First-principles data

1. monoclinic In4SbS8 [Cm, monoclinic]: r2SCAN+rVV10 total ms (with SOC) 0.97 μB per formula unit
2. RbBa2Os3O12 [R-3m]: DFT-r2SCAN total ms (with SOC) 1.00 μB per formula unit
3. Co5IrGa6 [Cmmm]: DFT-r2SCAN total ms (with SOC) 0.22 μB per formula unit
4. HfFe5P3 [P21/m]: DFT-r2SCAN total ms (with SOC) 4.91 μB per formula unit
5. cubic Pu3KRb4O12 [Im-3m, cubic]: DFT-r2SCAN total ms (with SOC) 2.76 μB per formula unit
6. orthorhombic Sn2ScY3 [Ibam, orthorhombic]: DFT-r2SCAN total ms (with SOC) 0.12 μB per formula unit
7. rhombohedral AuPdBa6 [R-3, rhombohedral]: DFT-r2SCAN total ms (with SOC) 0.64 μB per formula unit
8. rhombohedral Am3CeO8 [R-3m, rhombohedral]: DFT-r2SCAN total ms (with SOC) 14.51 μB per formula unit